Simulation summary

## RuPdAs (space group F$\bar{4}$3m), neutral vacancy on the Pd sublattice, 48-atom supercell, referenced to the pure elements
PBEsol results
ΔE$_{f}$: 1.20 eV

## Fe$_{2}$PtCo$_{6}$ (space group C2/m)
PBEsol results
calculated density: 10.90 g/cm3
average nearest-neighbor distance: 2.443 angstrom
unit-cell edge length a: 7.954 angstrom
lattice constant b: 3.541 angstrom
length of lattice vector c: 7.544 angstrom
β angle of the conventional unit cell: 108.7 deg

## Sr$_{5}$Pb$_{3}$F (space group Fmmm), neutral vacancy on the Pb sublattice (9-fold site), 36 atoms/cell
PBEsol results
density of states N(E) averaged over approximately E$_{F}$ ± 0.4 eV: 0.540 states/eV per atom

## RbAgInCl6 (space group C2), (100) surface, 10.4 Å film
LDA results
density of states N(E) averaged over approximately E$_{F}$ ± 0.2 eV: 0.479 states/eV per atom